DFT results

formula & system & method & Bader charge on Ru in the ground state [e] & final-state partial charge on Ru from Bader analysis, including the charge of the core hole [e] \\
\hline
clean Ru(0001) & surface Ru atom (bonded to H and 9 Ru; level with the adsorbate-free surface's top heavy atom; one of 3 alike) beside intact adsorbed Hf(OtBu)4, adsorbate coverage of 0.63 per nm² & r2SCAN on r2SCAN+rVV10 geometries & -0.02 & -0.29 \\